## TiCoSn (space group #194)
LDA results
calculated band gap: 0.00 eV

## BeZn2Se2Te (space group #156)
HSE12s results
calculated band gap: 2.45 eV

## TaFeSi (space group #62), (100) face, 12.2 Å thick film
PBEsol+DMFT results
calculated band gap: 0.00 eV

## ordered Hg0.6Zn0.4Te (space group #119), (100) face, 4.5 Å thick film
PBEsol results
calculated band gap: 1.48 eV

## Ti2Ag (space group #139), (100) face, 7.3 Å thick film
HSE06 results
calculated band gap: 0.00 eV

## Ca3Mg2In2, (001) thin film, about 10 Å thick, orientation given in the ordered crystal's axes, with strontium in place of the outermost calcium
HSE06 results
calculated band gap: 0.00 eV

## Sr3Cd2P4 (space group C2/m)
PBEsol results
calculated band gap: 0.00 eV

## V2MoAu (space group #129), (101) face, 9.0 Å thick film
r²SCAN results
calculated band gap: 0.00 eV